DFT results

With PBEsol+SOC, we obtain for Y6P2SbAs3 (space group Cm) (remark: doubtful: it includes the strain energy of another functional's geometry) an energy of formation of -1.5 eV/atom.
Calculations on cubic MoCoSi (space group F-43m) with DFT (PBEsol) yield an energy of formation of -0.3 eV/atom.
With DFT (PBEsol), we obtain for TaCo2 (space group Cmmm) an energy of formation of -0.3 eV/atom.
With AM05, we obtain for orthorhombic ordered Zr0.75Ti0.25Se2 (space group Cmmm) (remark: doubtful: it includes the strain energy of another functional's geometry) an energy of formation of -1.2 eV/atom.
With PET-OMat-S (machine-learned potential), we obtain for Ta3CuAu2Zn6 (space group Cmmm) an energy of formation of -0.1 eV/atom.
Calculations on rhombohedral MgBe4SSe4 (space group R3m) with HSE06 hybrid DFT yield an energy of formation of -1.0 eV/atom.
With SCAN, we obtain for cubic Nb15Sn (space group Pm-3m) (remark: doubtful: it includes the strain energy of another functional's geometry) an energy of formation of -0.1 eV/atom.
With DFT (PBEsol), we obtain for monoclinic Hg3STe2 (space group C2) (ordered, space group C2, 48% unlike pairs) an energy of formation of -0.1 eV/atom.
With DFT-LDA, we obtain for rhombohedral SnSi8C (space group R3m) an energy of formation of 0.3 eV/atom.
With DFT-LDA, we obtain for trigonal WZrSTe3 (space group P3m1) an energy of formation of -0.5 eV/atom.
Calculations on hexagonal Ta2GaSi (space group P6_3/mmc) with SOGGA yield an energy of formation of -0.1 eV/atom.
With SevenNet-0 (machine-learned potential), we obtain for monoclinic ZrSi6C3Ge4 (space group Cm) (remark: doubtful: it relaxed to a cell whose proportions differ from the given one's by over 8%) an energy of formation of 0.0 eV/atom.